{"formula": "rhombohedral InBiSe2", "sg": "No. 160", "xc": "HSE06 hybrid DFT", "average electron effective mass [mₑ]": 0.24}
{"formula": "fcc Kr", "sg": "No. 225", "xc": "rVV10", "average electron effective mass [mₑ]": 0.43, "expt.": "electron mass 0.5 m_e (solid, from Wannier series of methyl iodide impurity, impurity absorption spectra)"}
{"formula": "rhombohedral SrBiFeTiO6", "sg": "No. 146", "xc": "r2SCAN meta-GGA", "remark": "not the ground state; doubtful", "average electron effective mass [mₑ]": 2.85}
{"formula": "triclinic SeS", "sg": "No. 1", "case": "under biaxial strain of +2% in the (001) plane", "xc": "rMGGAC", "average electron effective mass [mₑ]": 0.94}
{"formula": "Li3PSe4", "sg": "Pmn21", "case": "-0.8% biaxial strain in the (010) plane", "xc": "r2SCAN+D3(BJ)", "remark": "doubtful", "average electron effective mass [mₑ]": 0.69}
{"formula": "rhombohedral Sc2In2GaN5", "sg": "No. 166", "xc": "r2SCAN meta-GGA", "remark": "doubtful", "average electron effective mass [mₑ]": 0.51}
{"formula": "Ga2In2Te5Se", "sg": "P1", "xc": "GGA-PBEsol", "average electron effective mass [mₑ]": 0.08}
{"formula": "tetragonal Sr3Ge2O7", "sg": "No. 139", "xc": "r2SCAN meta-GGA", "average electron effective mass [mₑ]": 0.37}
{"formula": "rhombohedral ZnMn2TiO6", "sg": "No. 146", "xc": "HSE06 hybrid DFT", "remark": "doubtful", "average electron effective mass [mₑ]": 2.49}
{"formula": "Cd3Zn2Se4Te", "sg": "R3m", "xc": "r2SCAN+rVV10", "remark": "doubtful: the gap is so narrow that the bands may be inverted", "average electron effective mass [mₑ]": 0.08}
{"formula": "monoclinic Al2Se3S2", "sg": "No. 8", "case": "cell parameters taken from Ga2Se3S2", "xc": "PBEsol+D3", "average electron effective mass [mₑ]": 0.59}
{"formula": "rhombohedral Pb3ZnSTe3", "sg": "No. 160", "xc": "DFT-LDA", "average electron effective mass [mₑ]": 0.58}
{"formula": "monoclinic Sr4PbSnS6", "sg": "No. 12", "xc": "WC", "remark": "doubtful", "average electron effective mass [mₑ]": 0.23}
{"formula": "tetragonal Ba2GaNbO6", "sg": "No. 123", "case": "uniaxial [100] strain of -2.4%, laterally clamped", "xc": "r2SCAN+D3(BJ)-ATM", "remark": "doubtful", "average electron effective mass [mₑ]": 0.44}
{"formula": "CdF2", "sg": "Pnma", "xc": "GGA-PBEsol", "average electron effective mass [mₑ]": 0.33, "expt.": "CdF2 (Fm-3m): electron mass 0.4 m_e"}
{"formula": "hexagonal In2TeSe", "sg": "No. 186", "xc": "r2SCAN+D3(BJ)", "average electron effective mass [mₑ]": 0.10}
{"formula": "trigonal KOsAlH6", "sg": "No. 149", "xc": "HSE06 hybrid DFT", "average electron effective mass [mₑ]": 0.88}
{"formula": "trigonal Ba3As2S8", "sg": "No. 164", "case": "under biaxial strain of -0.75% in the (0001) plane", "xc": "r2SCAN meta-GGA", "average electron effective mass [mₑ]": 0.39}
{"formula": "ε-TeI4", "xc": "rev-vdW-DF2", "average electron effective mass [mₑ]": 1.05}
{"formula": "C10H20MgO12", "sg": "P-1", "case": "at 1.5 GPa", "xc": "r2SCAN+D3(BJ)", "average electron effective mass [mₑ]": 1.98}
{"formula": "GeS2", "sg": "P42/nmc", "xc": "r2SCAN+D3(BJ)", "average electron effective mass [mₑ]": 0.24}
{"formula": "rhombohedral LiLaTe2", "sg": "No. 166", "xc": "WC", "average electron effective mass [mₑ]": 0.38}
{"formula": "K3TaSe4", "sg": "I-42m", "xc": "GGA-PBEsol", "average electron effective mass [mₑ]": 1.03}
{"formula": "monoclinic SnWO5", "sg": "No. 5", "xc": "DFT-LDA", "average electron effective mass [mₑ]": 1.21}
{"formula": "monoclinic C5FeSe5", "sg": "No. 15", "xc": "rVV10", "average electron effective mass [mₑ]": 2.78}
{"formula": "NaCd2GaO4", "sg": "I-42m", "xc": "HSE06 hybrid DFT", "average electron effective mass [mₑ]": 0.27}
{"formula": "HgBr", "sg": "I4/mmm", "xc": "r2SCAN+D3(BJ)", "average electron effective mass [mₑ]": 0.35}
{"formula": "rhombohedral InGaMgO4", "sg": "No. 160", "case": "biaxially strained by +1.6% in the (0001) plane, cell otherwise fixed", "xc": "DFT-LDA", "average electron effective mass [mₑ]": 0.24}
{"formula": "monoclinic BiS2", "sg": "No. 12", "case": "-0.8% uniaxial strain parallel to [001]", "xc": "rev-vdW-DF2", "average electron effective mass [mₑ]": 0.36}
{"formula": "alpha-N", "sg": "No. 205", "case": "at a pressure of 2 GPa", "xc": "mTASK", "remark": "doubtful: the differences between the cells may be largely numerical noise or rounding", "average electron effective mass [mₑ]": 1.70}
{"formula": "triclinic MgCdHg2Se4", "sg": "No. 2", "case": "under biaxial strain of +2.4% in the (010) plane", "xc": "GGA-PBEsol", "average electron effective mass [mₑ]": 0.37}
{"formula": "tetragonal Ga2Se2Te", "sg": "No. 109", "case": "under biaxial strain of +0.5% in the (100) plane", "xc": "HSE06 hybrid DFT", "remark": "doubtful", "average electron effective mass [mₑ]": 0.19}